Computed values

## RhMnCrGe (F-43m, cubic)
r2SCAN results
volume per atom: 13.7 Å3/atom

## Sc3AuGa5 (P-62m)
r2SCAN results
first-neighbor distance r(Ga–Ga): 2.54 Å
Au–Ga nearest-neighbor distance: 2.67 Å
Sc–Au nearest-neighbor distance: 2.83 Å

## C4H6CuN8 (P2_1/c, monoclinic)
r2SCAN+rVV10 results
calculated smallest valence-to-conduction band separation at the same k-point: 1.99 eV

## C16H22STi (P-1, triclinic)
r2SCAN+rVV10 results
electron effective mass m_n* (density of states): 14 m_0
CB effective density of states at 300 K: 1.3e+21 cm^-3
energy separation to the next conduction band: 0.00 eV
hole DOS effective mass: 15 m_0
effective density of states in the valence band at 300 K: 1.5e+21 cm^-3
energy offset between the first and second valence bands: 0.23 eV